Computed values

- Hf2 Re1 S4 Se4 Ta1 [C2/m]: r2SCAN+D3(BJ) ⟨d⟩ from the Re site to its 6 NNs 2.477 Å